Calculated properties

Compound  Symmetry  Case  Functional  Remark  Electron affinity (EA) [eV]
GaInS₂Se  Cm  (010) slab, 7.6 Å film  DFT (LDA)  -  4.41
CeRbSe₂  R-3m  (11-20) slab, 4.3 Å film  MS1  -  2.66
ZrAg₂Cl₆  R-3  (10-11) slab, 10.9 Å film  DFT-HSE06  -  4.01
HfSSe  P2₁/m  ultrathin sheet, 1 layer  MS2  -  5.05
NbCa₂N₃  C2/c  (001) slab, 7.9 Å film  DFT-r2SCAN  -  1.58
SnZrS₄  Pmn2₁  ultrathin sheet, 1 layer  DFT-HSE06  -  6.10
Ge₂Si₅  C2/m  (001) slab, 17.6 Å film, hydrogen-capped  DFT-HSE06  -  3.50
GeSi₅  P2/c  (001) slab, 12.3 Å film, hydrogen-capped  DFT-r2SCAN  doubtful: the cells may differ in a second way, such as a distortion that only some of them made, so their differences needn't come from the stated change  3.79